formula, space group, case, theory, remark, result
Si3H8 adsorbed on Si-terminated IrSi(011) (axes b < a < c) precovered with 8.9 Cl per nm², -, 1.57 nm² cell, RPBE//rev-vdW-DF2, the same calculation in rev-vdW-DF2 missed its lab check on clean surfaces, adsorption energy (negative values indicate binding) 0.25 eV
diffusion of the pair of substitutional S and a vacancy on Ru sites along the coincidence interface of RuAl(110) with Si-terminated 3C-SiC(111), -, "matched at 13:20 surface cells, rotated by 16.1°, SiC strained by 0.8% and -1.3%", RPBE, the same calculation in r2SCAN missed its lab check; an idealized interface, migration barrier along [001] 3.36 eV; migration barrier along [11̄0] 3.36 eV
lone aluminum adatom at a B step on Al(111) whose edge has manganese in every second site, -, -, r²SCAN+rVV10, this method missed its lab check on metal adatoms; the added element's arrangement is assumed, E_ads(step foot) relative to the gas-phase atom (negative = exothermic) -3.535 eV
3C-SiC, F-43m, "interstitial Mn, charge +1, no free-carrier scattering, 1e20 defects/cm³", PBEsol (partly with r²SCAN force constants) + T-matrix and Boltzmann transport, the same calculation in r2SCAN missed its lab check on dopants that give free carriers; the defect's scattering is probably a little low; may not be converged in the phonon mesh, lattice contribution to thermal conductivity at 300 K including boundary scattering with Lb = 20 nm 28.8 W/m·K; lattice contribution to thermal conductivity at 300 K including boundary scattering with Lb = 100 nm 64.9 W/m·K; lattice contribution to thermal conductivity at 300 K including boundary scattering with Lb = 1000 nm 123 W/m·K